Computed values

At the HSE06 level, Rh on Sn's site in rutile SnO2 in P42/mnm (charge +1, spin 1, about D2h symmetry, nucleus: Sn with 6 O at 2.05 to 2.14 Å, 3.72 Å from the atom with the most spin, mean of 4 alike) (remark: the isotropic part lacks core polarization) shows a smallest-magnitude principal value of the ¹¹⁹Sn hyperfine tensor of 24.5 MHz, an intermediate-magnitude principal component of the tin-119 hyperfine interaction of 26.9 MHz and a largest-magnitude principal value of the ¹¹⁹Sn hyperfine tensor of 27.3 MHz.